Calculated properties

When a Ti dopant on a C site (TiC) in 3C-silicon carbide [F-43m] (charge state +2, Ti relaxed off-center, resembling an interstitial–vacancy pair) is calculated with HSE06 (partly with r²SCAN force constants) + T-matrix (remark: not checked against measurements; the defect's scattering is probably a little low; a charged defect's resonance can depend on the cell's size; from a small supercell, whose images affect the defect strongly), the frequency of the lowest phonon-scattering resonance, sharp or broad, determined from scattering phase shifts is 5.6 THz.